Ta3Ru4Sn in Pmmm by r²SCAN → plasma frequency 4.31 eV, √⟨v_F²⟩ 3.84 ×10⁵ m/s, ρ·λ 10.8 ×10⁻¹⁶ Ω m², lowest Drude plasma frequency 2.26 eV, maximum plasma frequency 5.96 eV, resistivity–mean free path product along the best axis 5.65 ×10⁻¹⁶ Ω m²
Sr3Cu2Sb4 in C2/m by r2SCAN+rVV10 → heat of formation -0.74 eV/atom
LaAu2Al in R-3m by r²SCAN → number of electrons in occupied 3p states per Al atom 2.5, DOS-weighted average of E − EF over occupied Al 3p states -3.04 eV
MgRuPtGa in Pmmm by r²SCAN → ε2 at 3 eV excluding the intraband (Drude) term 13, ε2 at 5 eV excluding the intraband (Drude) term 6.7
ZnV2S4 in Ima2 by r²SCAN → TC 343 K, mean-field ordering temperature 627 K, θCW 627 K, magnon bandwidth W 324 meV, spin-wave exchange stiffness D 262 meV Å², exchange stiffness 3.3 pJ/m
GeVTe3 in P-1 by r2SCAN+rVV10 → mean Bader charge on germanium atoms 0.31 e, mean Bader charge on vanadium atoms 1.19 e, mean Bader charge on tellurium atoms -0.50 e
SrPtGa2Si in Imm2 by r²SCAN → real dielectric function ε1(633 nm) 4.4, ε2 at 633 nm 17
Zn3Rh3O8 in R-3m by r²SCAN → normalized volume derivative of the magnetic moment, (V/M)(dM/dV) 0.36, K 189 GPa
NiMnP2O7 in C2 by r2SCAN+U → energy above the ground-state hull 0.0 meV atom⁻¹, density 3.97 g/cm^3
Hf4Pd in I4/mmm by r²SCAN (remark: metallic, and in good metals electrons carry most of the heat) → K/G 2.43, speed of sound (longitudinal) 3.71 km s⁻¹, transverse sound velocity 1.91 km s⁻¹, Debye sound velocity vD 2.14 km s⁻¹, Debye temperature 232 K, minimal lattice thermal conductivity (k_min) 0.56 W/m-K
CoMn2O6 in C2/m by r2SCAN+U+rVV10 → in-plane conduction-band effective mass 1.0 m0, m*_DOS (electrons) 1.2 m0, effective density of states for electrons at T = 300 K 3.3e+19 per cm³, ΔE to next CB (same spin) 0.26 eV, energy separation to the opposite-spin conduction band minimum 0.20 eV, hole effective mass mh* 2.9 m0
LaCo2Cu in R-3m by r²SCAN → number of electrons in occupied 5d states per La atom 2.3, DOS-weighted average of E − EF over occupied La 5d states -2.34 eV, number of electrons in occupied 4f states per La atom 0.2, DOS-weighted average of E − EF over occupied La 4f states -1.82 eV, number of electrons in occupied 3d states per Co atom 7.8, DOS-weighted average of E − EF over occupied Co 3d states -2.35 eV